Simulation summary

crystal, space group, system, functional, result
Mn-Ni-Al compound Mn2Ni2Al7, #12, -, PET-OMat-S (machine-learned potential), V/N 14 Å^3/atom
manganese selenide Mn3Se4, #227, on the lattice of Ni3Se4, optPBE-vdW, calculated bandgap energy 0.0 eV